* GeSi₅N₈ (#216), under 6 GPa pressure: GFN1-xTB (tight binding) calculated smallest direct gap 4.128 eV
* CuSCO₃F₃ (#148): LDA volume 12 Å³/atom
* Al₂NP (#31): PBEsol lowest optical phonon at the zone centre (negative if imaginary) 82.21 cm⁻¹
* LaAgZnGa2 (I-4m2): LAK calculated band gap 0.0 eV